First-principles data

Task: estimate the DFT (r2SCAN) result for Ni2Si2U [I4/mmm, No. 139].
Answer: permittivity at 633 nm (ε1) -1.4 and permittivity at 633 nm (ε2) 16

Task: estimate the DFT (r2SCAN) result for AuFe4Pt5 [P4/mmm, No. 123].
Answer: mean Bader charge (Fe) 0.81 e, mean Bader charge (Pt) -0.65 e and mean Bader charge (Au) -0.01 e

Task: estimate the DFT (r2SCAN) result for VRhGa2 [Fm-3m].
Answer: electrons per atom (filled shells, Ga 4p) 2.2 and band centre from the Fermi level (filled shells, Ga 4p) -3.83 eV

Task: estimate the r²SCAN+rVV10 result for Y2ScSe4 [Imma].
Answer: mean Bader basin volume (Y) 15.1 Å³, mean Bader basin volume (Sc) 11.4 Å³ and mean Bader basin volume (Se) 33.3 Å³

Q: What does DFT (r2SCAN) give for CoTi2 [Cmcm, No. 63]?
A: The interband ε2 (3 eV) is 21 and the interband ε2 (5 eV) is 8.4.

Q: What does DFT (r2SCAN) give for Hf2Sc5Zr4 [C2/m, No. 12]?
A: The plasma frequency is 2.83 eV, the rms Fermi velocity is 2.42 ×10⁵ m/s, the resistivity times mean free path is 15.8 ×10⁻¹⁶ Ω m², the lowest plasma frequency is 2.32 eV, the highest plasma frequency is 3.55 eV and the resistivity times mean free path along best axis is 10.8 ×10⁻¹⁶ Ω m².

Q: What does r²SCAN + spin-orbit coupling give for Pb3GeBr8 [R-3m]?
A: The valence spin splitting is 0.00 meV, the valence spin splitting coefficient α is 0.00 eV Å, the conduction spin splitting is 0.00 meV and the conduction spin splitting coefficient α is 0.00 eV Å.

Q: What does DFT (r2SCAN) give for cubic MgO6Sr2W?
A: The field gradient Vzz (Sr) is 0.00 ×10²¹ V/m², the field gradient Vzz (Mg) is 0.00 ×10²¹ V/m², the field gradient Vzz (W) is 0.00 ×10²¹ V/m², the field gradient Vzz (O) is 0.33 ×10²¹ V/m², the field gradient's asymmetry (O) is 0.00 and the quadrupole coupling size (O) is 0.201 MHz.

Task: estimate the DFT (r2SCAN) result for AgNa2O2Rb [Pnnm, No. 58].
Answer: quadrupole coupling size (Na) 7.38 MHz, highest NQR line (Na) 3.70 MHz, field gradient Vzz (Ag) -26.3 ×10²¹ V/m², field gradient's asymmetry (Ag) 0.02, field gradient Vzz (O) 8.49 ×10²¹ V/m² and field gradient's asymmetry (O) 0.15

Q: What does DFT (r2SCAN) give for Ba5Al [P4/mmm]?
A: The formation energy is -0.1 eV per atom.

Task: estimate the DFT (r2SCAN) result for AlIrLa [Pnma, No. 62].
Answer: absorption of a small sphere in water (400 to 700 nm) 12 μm²/μm³ and absorption of a small sphere in water (700 to 1350 nm) 5.1 μm²/μm³

Q: What does r²SCAN+U+rVV10 give for Cl6MnRb2Tl [P-1, No. 2]?
A: The sizes of spin moments (with spin-orbit coupling, Mn) is 4.31 μB.

Q: What does DFT (r2SCAN) give for ZrIr2Zn [P4/mmm]?
A: The interband ε2 (0.5 eV) is 41, the interband ε2 (0.75 eV) is 28, the interband ε2 (1 eV) is 20, the interband ε2 (1.25 eV) is 21, the interband ε2 (1.5 eV) is 20 and the interband ε2 (2 eV) is 28.

Q: What does DFT (r2SCAN) give for Al7CuLa2 [P-4m2, No. 115]?
A: The states at the Fermi level is 0.28 per eV per atom.

Task: estimate the r²SCAN+rVV10 result for Y4As2PTe [P2/m].
Answer: band centre from the Fermi level (filled shells, P 3p) -2.96 eV, electrons per atom (filled shells, Te 5s) 1.6, band centre from the Fermi level (filled shells, Te 5s) -12.67 eV, electrons per atom (filled shells, Te 5p) 4.5 and band centre from the Fermi level (filled shells, Te 5p) -4.29 eV

Q: What does DFT (r2SCAN) give for Al2Ga3Zn2 [Immm, No. 71]?
A: The states at the Fermi level per eV per atom of its element (Zn 3d) is 0.010, the states at the Fermi level per eV per atom of its element (Ga 4s) is 0.086, the states at the Fermi level per eV per atom of its element (Ga 4p) is 0.25 and the states at the Fermi level per eV per atom of its element (Al 3p) is 0.25.

Task: estimate the DFT (r2SCAN) result for CuLiNa2O2 [P42/mnm, No. 136].
Answer: field gradient Vzz (O) 4.59 ×10²¹ V/m², field gradient's asymmetry (O) 0.21, quadrupole coupling size (O) 2.84 MHz and highest NQR line (O) 0.845 MHz

Q: What does hybrid DFT (HSE06) give for AcAs2Li2Na [P-3m1, No. 164]?
A: The calculated band gap is 1.3 eV.

Task: estimate the DFT (r2SCAN) result for FeAl2B2 [P4/mbm].
Answer: permittivity at 633 nm (ε1) 7.7 and permittivity at 633 nm (ε2) 15

Task: estimate the DFT (r2SCAN) result for InPtU [P-62m, No. 189].
Answer: mean Bader charge (U) 1.52 e, mean Bader charge (Pt) -1.68 e and mean Bader charge (In) 0.16 e

Q: What does DFT (r2SCAN) give for InRh4Sb3 [Pm, No. 6]?
A: The permittivity at 633 nm (ε1) is 3.6 and the permittivity at 633 nm (ε2) is 21.

Q: What does r²SCAN + spin-orbit coupling give for Cl9CsRb2Sb2 [P-3m1, No. 164]?
A: The valence spin splitting is 0.00 meV, the valence spin splitting coefficient α is 0.00 eV Å, the conduction spin splitting is 0.00 meV and the conduction spin splitting coefficient α is 0.00 eV Å.

Q: What does hybrid DFT (HSE06) give for Br3K4O2 [C2/c, No. 15]?
A: The calculated least direct gap is 2.81 eV.

Task: estimate the DFT (r2SCAN) result for MnPt7 [Fm-3m, No. 225].
Answer: elastic constant (C11) 322 GPa, elastic constant (C12) 212 GPa and elastic constant (C44) 84.1 GPa